{"formula": "AgAlGeS4", "sg": "I-4", "case": "+2% [001] uniaxial strain", "xc": "HSE06", "computed band gap [eV]": 3.25}